Computed values

r2SCAN meta-GGA gives Ca5Pt2Ga intermetallic in I4/mcm, No. 140 an interband ε2 (0.5 eV) of 62, an interband ε2 (0.75 eV) of 38, an interband ε2 (1 eV) of 28, an interband ε2 (1.25 eV) of 25, an interband ε2 (1.5 eV) of 25 and an interband ε2 (2 eV) of 14.

r2SCAN meta-GGA predicts that Cu2HgGeTeS3 in Cm, No. 8 has an electron mass (at 13° from [101]) of 0.084 m_e, an electron mass (along b) of 0.098 m_e and an electron mass (along [10−1]) of 0.10 m_e.

r²SCAN shifted to the HSE06 gap predicts that BeZnGe2As4 in I-4 has a refractive index at 589 nm (across c) of 4.11 and a refractive index at 589 nm (along c) of 4.18.

r²SCAN+rVV10 predicts that Na2In2Te3Se in C2, No. 5 has a nearest neighbours (In–Se) of 2.60 Å, a nearest neighbours (In–Te) of 2.78 Å and a nearest neighbours (Na–Se) of 2.86 Å.

r2SCAN meta-GGA predicts that YAu2Zn2Ga2 intermetallic in R-3m, No. 166 has an electrons per atom (filled shells, Ga 4s) of 1.3, a band centre from the Fermi level (filled shells, Ga 4s) of -6.86 eV, an electrons per atom (filled shells, Ga 4p) of 2.9 and a band centre from the Fermi level (filled shells, Ga 4p) of -3.08 eV.

r2SCAN meta-GGA predicts that BaSrPdPt intermetallic in Amm2, No. 38 has a states at the Fermi level per eV per atom of its element (Ba 5d) of 0.069, a states at the Fermi level per eV per atom of its element (Sr 4d) of 0.059, a states at the Fermi level per eV per atom of its element (Pd 4d) of 0.052 and a states at the Fermi level per eV per atom of its element (Pt 5d) of 0.052.

r2SCAN meta-GGA gives LuZnPO in R-3m, No. 166 a formation energy of -2.03 eV per atom.

HSE06 hybrid DFT gives potassium copper cadmium fluoride (K3CuCd2F9) in C2/m, No. 12 a sizes of the largest moments within atomic spheres (Cu) of 0.83 μB.

r2SCAN meta-GGA gives Ba2MgAu3Ga4 intermetallic in P-4m2, No. 115 an absorption of a small sphere in water (400 to 700 nm) of 23 μm²/μm³ and an absorption of a small sphere in water (700 to 1350 nm) of 6.1 μm²/μm³.

r2SCAN meta-GGA predicts that Fe2Rh3 intermetallic in C2/m, No. 12 has a volume of 13.3 Å³ per atom.

r2SCAN meta-GGA gives barium platinum neptunium oxide (BaPtNpO6) in P312, No. 149 a theoretical least direct gap of 1.80 eV and a theoretical band gap with spin-orbit coupling of 1.62 eV.

r2SCAN meta-GGA gives HfPd2Zn intermetallic in Fm-3m, No. 225 a reflectance (450 nm) of 33 %, a reflectance (550 nm) of 30 %, a reflectance (633 nm) of 47 % and a reflectance (650 nm) of 57 %.

HSE06 hybrid DFT gives molybdenum fluoride (MoF3) in Pm-3m, No. 221 a sizes of the largest moments within atomic spheres (Mo) of 1.73 μB. Measurements on MoF3 (rhombohedral VF3 type, R-3c) find an ordered moment of 3 μB (for Mo, approximate, neutron diffraction).

r2SCAN meta-GGA gives Ti3TaCo2 intermetallic in P4/mmm, No. 123 a log moment slope with log volume of 1.83 and a hydrostatic bulk modulus of 159 GPa.

HSE06 hybrid DFT predicts that strontium cobalt rhenium oxide (Sr2CoReO6) in R-3, No. 148 has a sizes of the largest moments within atomic spheres (Co) of 2.62 μB and a sizes of the largest moments within atomic spheres (Re) of 0.42 μB.

r²SCAN+U gives thallium magnesium cobalt fluoride (Tl3Mg2CoF9) in P-3m1, No. 164 a hole mass (in the ab plane) of 6.1 m_e and a hole mass (along c) of 16 m_e.